Calculated properties

## cinnabar-phase cadmium telluride, rhodium-on-cadmium substitution, 1 in 12
GGA-PBEsol results
remark: doubtful
net spin magnetic moment per cell: 0.322 μ_B
largest on-site spin moment: 0.115 μ_B

## Ta2Mo2Se5Te3 (space group P3m1), neutral Ta-on-Mo antisite (next to 6 Se), 36-atom cell
r²SCAN results
remark: doubtful
net spin magnetic moment per cell: 4.785 μ_B